Simulation summary

## (101) surface of α-cristobalite SiO2 with 4.9 Q³ silanols/nm², loss peak (mostly the O-H stretch of OH bonded to Hf and Si) in the infrared difference spectrum (after less before, reacting groups only, field normal to the surface, 20 cm-1 line width) of the step O-Hf(OMe)3* + H2O → O-Hf(OH)(OMe)2* + MeOH (earlier: Hf(OMe)4 monomer binds at O-H and loses OMe as MeOH), A_cell = 1.6 nm²
r²SCAN+rVV10 results
remark: such values missed their lab check in r2SCAN+rVV10; the product may have lower forms
ν̃_harm: 3681 cm⁻¹